DFT results

Formula	Space group	Case	Theory	Remark	Result
4H-SiC	-	vanadium incorporated on the Si sublattice neighboring Mg incorporated on the Si sublattice, 4H polytype, charge 0, spin 1/2, on the hexagonal site of Si and the quasi-cubic site of Si, about C1 symmetry, nucleus: C with 3 Si at 1.85 to 1.86 Å and 1 Mg at 2.16 Å, with the most spin	HSE	-	¹³C Fermi contact term a 41.5 MHz; b(¹³C) (where A∥ = a + 2b) 45.0 MHz; spin-up minus spin-down electron count in the atom's Voronoi cell 0.471 electrons; spin-up minus spin-down s occupation in the atom's PAW sphere 0.014 electrons; p-orbital spin population in the atom's PAW sphere 0.253 electrons
C	Fd-3m	Be on C's site next to Sn on C's site, charge -1, spin 1/2, about C3v symmetry, nucleus: C with 4 C at 1.54 to 1.57 Å, 2.4 Å from the atom with the most spin, mean of 3 alike	r²SCAN on HSE06 geometries	in a test radical the isotropic part was over 25% off the all-electron value	¹³C Fermi contact term a 21.1 MHz; b(¹³C) (where A∥ = a + 2b) 0.78 MHz